First-principles data

MgZnSSe in #160, -2.4% (10-10) biaxial strain, out-of-plane dimension fixed / PET-OMat-S+D3(BJ) (machine-learned potential) / E_strain: 11.68 meV atom⁻¹ / mean in-plane normal stress in the tension-positive convention: -3.634 GPa
LaLuCo2Si2 in Imma, +1.2% uniaxial strain along [100] / r2SCAN+rVV10+SOC / N(E) within ~0.4 eV of EF: 0.511 states/eV per atom
SrPtTeO6 in #149, -4.5% (0001) biaxial strain, out-of-plane dimension fixed / GGA-PBEsol / wavenumber of the lowest-lying optical phonon at the Brillouin zone centre (negative if imaginary): 144.4 1/cm / mean electronic dielectric constant ε∞: 4.322 / mean long-wavelength refractive index: 2.079 / optical anisotropy Δn (ne − no): -0.334
TiV2SiC4 in #25 / HSE / theoretical energy gap: 0.00 eV
Ba2Mg2Te3Se in Pm / HSE / theoretical energy gap: 2.19 eV
Ta2VN3 in #194 / r²SCAN / volume: 10.1 Å^3/atom
In3As2 in R-3m, on the lattice of Sc3As2 / PET-OMat-S (machine-learned potential) / wavenumber of the lowest-lying optical phonon at the Brillouin zone centre (negative if imaginary): 60.13 1/cm
KLi2Bi in Pmmn / HSEsol / theoretical energy gap: 0.80 eV
WTiSe3Te in #156, -3% equibiaxial strain in (0001) / r2SCAN-L / N(E) within ~0.4 eV of EF: 0.444 states/eV per atom
Ti3InB in #221 / PET-OMat-S (machine-learned potential) / polycrystalline shear modulus in the Voigt-Reuss-Hill approximation: 90.21 GPa / E_VRH: 218.0 GPa / second-order elastic constant C11: 278.7 GPa / second-order elastic constant C12: 47.63 GPa / second-order elastic constant C44: 76.41 GPa / Poisson's ratio (Voigt–Reuss–Hill average): 0.208
K2InCl5 in #5 / r²SCAN (remark: doubtful) / harmonic average of the effective mass of holes over crystal directions: 4.278 mₑ
TiTeHBr in #160 / rVV10 / conduction-band effective mass: 1.02 mₑ
Au5Sn in R32, at 15 GPa / HSE / theoretical energy gap: 0.00 eV [experiment: Au5Sn (R32) at ambient pressure: band gap = 0 eV (a metal, no gap)]
Mg3In in #194, in the Ti3In lattice / r²SCAN / bulk resistivity at room temperature: 6.5 micro-ohm cm
LaTi2PdRh in #107 / GGA-PBEsol / compression modulus: 117 GPa
TiWC2 in #160 / r²SCAN / N(E) within ~0.2 eV of EF: 0.052 states/eV per atom
SrGaSn3 in #107 / GGA-PBEsol / ρ: 6.112 g/cm3 / average nearest-neighbour interatomic distance: 2.879 Å / cell length a: 5.300 Å / c-axis length: 9.934 Å / average distance from the Ga site to its 5 nearest neighbors: 2.781 Å
ScAlO3 in P21/m / HSE / theoretical Eg^dir: 6.904 eV
Cr2Mn3Al in #123 / MVS / theoretical energy gap: 0.00 eV
CdPb5S2Se4 in #1 / GGA-PBEsol / enthalpy of formation: -0.52 eV/atom
NaTlCdS2 in #12 / HLE16 / theoretical Eg^dir: 2.512 eV
LaAlF6 in #225 / r2SCAN+D3(BJ) / static relative permittivity: 5.7
KGaC2O6 in #148 / r²SCAN / ρ: 3.201 g/cm3 / average nearest-neighbour interatomic distance: 1.495 Å / cell length a: 4.748 Å / c-axis length: 18.24 Å / average distance from the Ga site to its 6 nearest neighbors: 1.972 Å
AuPSe4 in #2 / r2SCAN+D3(BJ) / enthalpy of formation: -0.08 eV/atom
ZnAl2O4 spinel in Fd-3m, -1.5% biaxial strain in the (001) plane, other dimensions held / r²SCAN / E_strain: 6.862 meV atom⁻¹ / mean in-plane normal stress in the tension-positive convention: -7.660 GPa
Cu3Au-type PtCu3, +2% uniaxial deformation along [110] / HSE / N(E) within ~0.2 eV of EF: 0.283 states/eV per atom / mean Fermi speed: 8.414 10⁵ m/s / E_strain: 2.164 meV atom⁻¹ / stress along the uniaxial loading direction (positive for tension): 2.467 GPa
TaW2Ti in #6 / r²SCAN / ρ: 15.04 g/cm3 / average nearest-neighbour interatomic distance: 2.738 Å / cell length a: 2.792 Å / length of lattice vector b: 4.531 Å / c-axis length: 5.294 Å / interaxial angle β in the conventional cell: 100.6 °
Hg3In3As2PSe3 in #8, +4.5% equibiaxial strain in (010) / PET-MAD-S 1.6 (machine-learned potential) (remark: without LO-TO splitting) / highest Γ-point phonon frequency: 298 1/cm
CuSiO3 (copper(II) metasilicate) in #51, -0.5% equibiaxial strain in (001) / PBEsol+DMFT (remark: not the ground state) / largest persistent d-electron local moment in the paramagnet: 0.855 Bohr magnetons / maximum equal-time d-shell moment: 0.936 Bohr magnetons
CdHg4SeTe4 in R3m, +1.5% biaxial strain in the (11-20) plane / HSE12s / E_strain: 3.359 meV atom⁻¹ / mean in-plane normal stress in the tension-positive convention: 1.074 GPa
RaAu2I6 in #139 / PET-MAD-S 1.6 (machine-learned potential) (remark: without LO-TO splitting) / highest Γ-point phonon frequency: 180 1/cm
La2SbO2 in #139 / GGA-PBEsol / enthalpy of formation: -2.74 eV/atom